Computed values

beta-MgMoO4 (C2/m) was studied in r2SCAN with HSE06 band edges, where its p-type doping limit above the VBM equals 1.34 eV.

Within DFT-r2SCAN, the (001) surface of La2NiGa10 (I4/mmm) (ending in half a plane of Ga over Ga and La) is found to have a WF of 4.13 eV.